Simulation summary

A sheet of Na2HfI6 was studied in r2SCAN meta-GGA, where its electron affinity χ equals 4.02 eV.